Calculated properties

We ran r²SCAN shifted to the HSE06 gap on CePu2O6 [P-3m1] and found that its calculated onset above band gap is 0.39 eV, its onset of direct absorption at 10 per μm is 2.65 eV, its direct absorption at 589 nm is 0.00 per μm and its efficiency of an ideal solar cell 0.5 μm thick by direct absorption is 9.8 %. We ran r²SCAN+rVV10 shifted to the HSE06 gap on ThOI [R-3m] and found that its calculated onset above band gap is 0.29 eV, its onset of direct absorption at 10 per μm is 1.31 eV and its efficiency of an ideal solar cell 0.5 μm thick by direct absorption is 23.0 %. We ran r²SCAN+rVV10 shifted to the HSE06 gap on IrPSeS3 [#12] and found that its calculated onset above band gap is 0.26 eV, its onset of direct absorption at 10 per μm is 2.83 eV, its direct absorption at 589 nm is 0.00 per μm and its efficiency of an ideal solar cell 0.5 μm thick by direct absorption is 10.2 %. When In2S3 [#55] is calculated with r²SCAN+rVV10 shifted to the HSE06 gap, the calculated onset above band gap is 0.17 eV, the onset of direct absorption at 10 per μm is 3.44 eV, the direct absorption at 589 nm is 0.00 per μm and the efficiency of an ideal solar cell 0.5 μm thick by direct absorption is 15.7 %. When K2NaScBi2 [#72] is calculated with r²SCAN+rVV10 shifted to the HSE06 gap, the calculated onset above band gap is 0.40 eV, the onset of direct absorption at 10 per μm is 2.02 eV and the efficiency of an ideal solar cell 0.5 μm thick by direct absorption is 21.6 %. When Na2Sc2RhO6 [#12] is calculated with r²SCAN shifted to the HSE06 gap, the calculated onset above band gap is 0.20 eV, the onset of direct absorption at 10 per μm is 2.06 eV and the efficiency of an ideal solar cell 0.5 μm thick by direct absorption is 14.8 %. When LiAg4F5 [#79] is calculated with r²SCAN shifted to the HSE06 gap, the calculated onset above band gap is 0.14 eV, the onset of direct absorption at 10 per μm is 2.93 eV, the direct absorption at 589 nm is 1.9 per μm and the efficiency of an ideal solar cell 0.5 μm thick by direct absorption is 22.4 %. We ran r²SCAN shifted to the HSE06 gap + SOC on Cs2NaLuBi2 [#72] and found that its calculated onset above band gap is 0.53 eV, its onset of direct absorption at 10 per μm is 2.02 eV, its direct absorption at 589 nm is 16 per μm and its efficiency of an ideal solar cell 0.5 μm thick by direct absorption is 18.6 %. When Te [P63mc] is calculated with r²SCAN shifted to the HSE06 gap + SOC, the calculated onset above band gap is 0.06 eV, the onset of direct absorption at 10 per μm is 0.57 eV, the direct absorption at 589 nm is 120 per μm and the efficiency of an ideal solar cell 0.5 μm thick by direct absorption is 4.0 %. When Sr4Bi2O [#11] is calculated with r²SCAN+rVV10 shifted to the HSE06 gap, the calculated onset above band gap is 0.24 eV, the onset of direct absorption at 10 per μm is 1.78 eV, the direct absorption at 589 nm is 16 per μm and the efficiency of an ideal solar cell 0.5 μm thick by direct absorption is 15.4 %. We ran r²SCAN shifted to the HSE06 gap on AcZnPa2N5 [#140] and found that its calculated onset above band gap is 0.38 eV, its onset of direct absorption at 10 per μm is 2.53 eV, its direct absorption at 589 nm is 1.9 per μm and its efficiency of an ideal solar cell 0.5 μm thick by direct absorption is 20.2 %. We ran r²SCAN shifted to the HSE06 gap on CuIn2S4 [#74] and found that its calculated onset above band gap is 0.10 eV, its onset of direct absorption at 10 per μm is 1.62 eV, its direct absorption at 589 nm is 28 per μm and its efficiency of an ideal solar cell 0.5 μm thick by direct absorption is 28.9 %. When RbBaVS4 [P21/m] is calculated with r²SCAN+rVV10 shifted to the HSE06 gap, the calculated onset above band gap is 0.16 eV, the onset of direct absorption at 10 per μm is 2.91 eV, the direct absorption at 589 nm is 0.00 per μm and the efficiency of an ideal solar cell 0.5 μm thick by direct absorption is 9.0 %. We ran r²SCAN+U shifted to the HSE06 gap on AgFeCr2O8 [#164] and found that its calculated onset above band gap is 0.16 eV, its onset of direct absorption at 10 per μm is 3.09 eV, its direct absorption at 589 nm is 0.00 per μm and its efficiency of an ideal solar cell 0.5 μm thick by direct absorption is 14.6 %. When Na3Mg2PaTe6 [#12] is calculated with r²SCAN+rVV10 shifted to the HSE06 gap, the calculated onset above band gap is 0.29 eV, the onset of direct absorption at 10 per μm is 2.48 eV, the direct absorption at 589 nm is 0.00 per μm and the efficiency of an ideal solar cell 0.5 μm thick by direct absorption is 13.7 %. When LiTl2PaSe4 [#10] is calculated with r²SCAN+rVV10 shifted to the HSE06 gap, the calculated onset above band gap is 0.88 eV, the onset of direct absorption at 10 per μm is 2.84 eV, the direct absorption at 589 nm is 0.048 per μm and the efficiency of an ideal solar cell 0.5 μm thick by direct absorption is 9.4 %.